First-principles data

| compound | space group | functional | volume per atom [Å³ per atom] |
|---|---|---|---|
| Mn₂Fe₂Co | Cm | MEAM (force field) | 11.9 |
| Pd5PtB4 | C2 | PET-OMAD-S (machine-learned potential) | 11.7 |
| Sr₂LaF₈ | Immm | r2SCAN | 13.8 |
| CoAuSn₆ | R3̄ | PBEsol | 23.5 |
| ordered Cd₀.₅Zn₀.₅O | Pna2₁ | MACE-MPA-0 (machine-learned potential) | 14.5 |
| Mg2Ga2S5 | C2/m | r2SCAN+D3(BJ) | 19.8 |
| ordered Li₀.₅Na₀.₅PbBr₂.₅Cl₀.₅ | P1 | PBEsol | 29.9 |
| CaYLi₂Pb₂ | C2/m | PET-OMat-S (machine-learned potential) | 25.4 |